* SbPO2Cl6 (#14): r2SCAN+rVV10 ⟨q_Bader⟩(Sb) 2.61 e, ⟨q_Bader⟩(P) 3.51 e, ⟨q_Bader⟩(O) -1.47 e, ⟨q_Bader⟩(Cl) -0.53 e
* In6Pt5La7Ge3 (#174): r2SCAN V/N 24.6 Å³/atom